* LiCd2MoF8 in Cmmm: r2SCAN+U Li–F nearest-neighbor distance 1.94 Å, Mo–F nearest-neighbor distance 2.07 Å, Cd–F nearest-neighbor distance 2.19 Å
* trigonal K3Na2TlF9 in P-3m1: r2SCAN number of electrons in occupied 2p states per F atom 5.7, occupied F 2p band centre relative to E_F -1.11 eV
* hexagonal Ni2TiGa in P63/mmc: r2SCAN (remark: metallic, and in good metals electrons carry most of the heat) ratio of bulk modulus to shear modulus 2.62, longitudinal speed of sound 5.95 km/s, transverse speed of sound 2.99 km/s, mean acoustic wave velocity 3.36 km/s, Debye characteristic temperature 425 K, theoretical minimum κ_L 1.2 W m⁻¹ K⁻¹
* TaMnSi in P-62m: r2SCAN largest sphere-integrated spin magnetic moment 2.56 μB
* orthorhombic Ni3Pt in Pmmm: r2SCAN imaginary dielectric function ε_2 (interband only) at 0.5 eV 65, imaginary dielectric function ε_2 (interband only) at 0.75 eV 40, imaginary dielectric function ε_2 (interband only) at 1 eV 37, imaginary dielectric function ε_2 (interband only) at 1.25 eV 37, imaginary dielectric function ε_2 (interband only) at 1.5 eV 33, imaginary dielectric function ε_2 (interband only) at 2 eV 22
* FeRhPd in I4mm: r2SCAN magnetization 1.24 T, spin polarization at E_F -38 %
* monoclinic Fr2(OH)Br in P21/m: r2SCAN+rVV10 cell volume per atom 31.4 Å³/atom
* trigonal MgCd5P2Cl6 in P-3m1: r2SCAN+rVV10 ΔE_f -1.13 eV atom⁻¹
* orthorhombic CoGa2 in Fddd: r2SCAN modulus of rigidity 49.9 GPa, Young's modulus (Y) 130 GPa, Poisson's ratio σ 0.31, theoretical density 7.83 g/cm^3, bulk modulus of elasticity 111 GPa, universal elastic anisotropy index 0.93
* C8H14B2F8N2 in P21/c: r2SCAN+rVV10 C–H nearest-neighbor distance 1.08 Å, C–N nearest-neighbor distance 1.34 Å, B–F nearest-neighbor distance 1.40 Å
* CaFe4Sb12 in Im-3: r2SCAN average Bader volume per Ca atom 14.9 Å3, average Bader volume per Fe atom 13.5 Å3, average Bader volume per Sb atom 26.7 Å3
* La6Al2C in Fm-3m: r2SCAN average Bader charge of La 0.93 e, average Bader charge of Al -1.76 e, average Bader charge of C -1.93 e
* LaCeSbBr2 in P3m1: r2SCAN+rVV10 Fermi-level DOS including spin-orbit effects 0.58 per eV per atom
* Cs2KCa2Cl7 in I4/mmm: HSE06 calculated smallest direct gap 6.60 eV, calculated band gap with SOC 6.39 eV
* Au3Sn2 in Fdd2: r2SCAN cell volume per atom 21.1 Å³/atom
* cubic MgHfCoIr in F-43m: r2SCAN reflection dip wavelength λ_dip 400 nm, reflectivity at the dip wavelength 38 %
* monoclinic TlInS in P21/m: r2SCAN+rVV10 principal component of the electric field gradient at the thallium site -9.68 ×10²¹ V/m², asymmetry parameter of the electric field gradient at Tl 0.94, principal component of the electric field gradient at the indium site -11.4 ×10²¹ V/m², asymmetry parameter of the electric field gradient at In 0.06, unsigned quadrupole coupling constant (QCC) of In 212 MHz, max. NQR freq. (In) 35.4 MHz
* BaCu3Si2 in C2/m: r2SCAN ρλ product along the least favorable axis 31.0 ×10⁻¹⁶ Ω m²
* rhombohedral La2Zr3Zn2 in R3m: r2SCAN plasma frequency 1.88 eV, rms band velocity at the Fermi level 2.37 ×10⁵ m/s, product of resistivity and mean free path 36.0 ×10⁻¹⁶ Ω m², smallest principal plasma frequency 1.15 eV, ħω_p (max) 2.16 eV, resistivity scaling figure of merit ρλ for the best axis 27.8 ×10⁻¹⁶ Ω m²
* tetragonal NiPtIn4 in P4/mmm: r2SCAN number of electrons in occupied 5p states per In atom 2.0, occupied In 5p band centre relative to E_F -3.47 eV
* Ge3S2Cl2 in C2/m: HSE06 calculated E_gap 1.44 eV
* rhombohedral YMgRh4Sb2 in R-3m: r2SCAN imaginary dielectric function ε_2 (interband only) at 3 eV 10, imaginary dielectric function ε_2 (interband only) at 5 eV 7.2
* monoclinic LiPaVO5 in C2/c: r2SCAN m_e* 2.90 m_0
* tetragonal CaCoZnGa2 in P4/mmm: r2SCAN plasma frequency 3.50 eV, rms band velocity at the Fermi level 5.85 ×10⁵ m/s, product of resistivity and mean free path 25.1 ×10⁻¹⁶ Ω m², smallest principal plasma frequency 3.20 eV, ħω_p (max) 3.64 eV, resistivity scaling figure of merit ρλ for the best axis 23.5 ×10⁻¹⁶ Ω m²
* orthorhombic LaSnSb2 in C2221: r2SCAN+rVV10 volume-normalized absorption cross section of a small nanosphere in water (400–700 nm) 13 μm²/μm³, volume-normalized absorption cross section of a small nanosphere in water (700–1350 nm) 5.5 μm²/μm³
* hexagonal Pd2ZrSn in P63/mmc: r2SCAN imaginary dielectric function ε_2 (interband only) at 0.5 eV 19, imaginary dielectric function ε_2 (interband only) at 0.75 eV 25, imaginary dielectric function ε_2 (interband only) at 1 eV 32, imaginary dielectric function ε_2 (interband only) at 1.25 eV 18, imaginary dielectric function ε_2 (interband only) at 1.5 eV 9.9, imaginary dielectric function ε_2 (interband only) at 2 eV 13
* orthorhombic TiMo in Amm2: r2SCAN calculated E_gap 0.00 eV
* triclinic Mn3TeO8 in P1: r2SCAN+U shifted to the HSE06 gap refractive index in the long-wavelength limit 2.38, electronic dielectric constant 5.68, real part of the complex refractive index at 589 nm 2.60, Δn (long-wavelength limit) 0.233, 589 nm birefringence 0.300, direct absorption onset at α = 1 μm⁻¹ 2.38 eV
* tetragonal Sc4Ir3Ag in P4/mmm: r2SCAN reflection dip wavelength λ_dip 400 nm, reflectivity at the dip wavelength 32 %
* K2LiTaO4 in I-4: r2SCAN m_e* 0.59 m_0
* orthorhombic Y2Co2Ga in Cmmm: r2SCAN D(E_F) 0.42 per eV per atom
* monoclinic HgAsP in Cm: r2SCAN+rVV10 principal component of the electric field gradient at the arsenic site -11.1 ×10²¹ V/m², asymmetry parameter of the electric field gradient at As 0.62, unsigned quadrupole coupling constant (QCC) of As 83.7 MHz, max. NQR freq. (As) 44.4 MHz, principal component of the electric field gradient at the phosphorus site -4.78 ×10²¹ V/m², asymmetry parameter of the electric field gradient at P 0.60